Simulation summary

HSE06 on r²SCAN geometries gives a Zn atom (bonded to 4 O at 1.91 to 2.12 Å) in reduced-density amorphous InGaZnO$_4$ (ρ = 4.75 g cm⁻³) (defect-free, quenched sample 6) (remark: such values missed their lab check; a learned potential made the glass; the sign means little, as η is near 1) a ⁶⁷Zn quadrupolar coupling constant C_Q of -26.7 MHz.
ωB97M-V//r²SCAN+rVV10 gives the etch step (*O)2SiF2 + HF(g) + H2O(g) → (*O)SiF3 + *OH + H2O(g) (HF breaking the Si-O back bond, with H2O as the proton's relay; once the site has reacted with 1 HF) on amorphous SiO$_2$ surface with 4.1 OH nm⁻² (at a site where one Si atom starts bonded to F at 1.57, F at 1.58, O at 1.59, O at 1.61 Å, 1.45 nm² cell) (remark: r2SCAN+rVV10 missed its lab check on barriers; one patch of a glass that a learned potential made; one site of one small amorphous model; the surface is metastable, as it has a lower form) a reaction barrier with respect to the adsorbed reactant of 0.58 eV, a transition state energy with respect to the separated reactants of -0.74 eV, a reverse barrier from the adsorbed products of 0.36 eV and an overall activation barrier including product desorption (maximum energy increase from any state to a subsequent one) of 0.72 eV.